{"formula": "reconstructed amorphous Al2O3 with OH, plus 5.4 HF per nm²", "case": "recoil ejection of H2O from the surface, H2O with no covalent bonds to the surface and its O 0.96 Å below the highest atom, kicked as a whole along the outward normal with 1.136 eV, 1.11 nm² cell, 0 K, single trajectory", "xc": "r2SCAN molecular dynamics", "remark": "may be off, as the trajectory didn't conserve energy well; a learned potential made the glass", "kinetic energy of H2O along the surface normal at t = 155.8 fs [eV]": 0.24}